When aluminum phosphate (AlPO4) [P-1, no. 2] is calculated with r²SCAN+rVV10, the calculated VBM–CBM gap is 6.17 eV. As measured, AlPO4 (phase not stated) has an optical gap of 8.1 eV.